DFT results

hafnium nickel germanide (HfNiGe) (space group P63mc)
functional: HSE06
calculated energy gap: 0.00 eV

Na2CdI4 (space group Cmmm)
functional: PBEsol
remark: doubtful
hole conductivity effective mass (directional harmonic mean): 0.984 m₀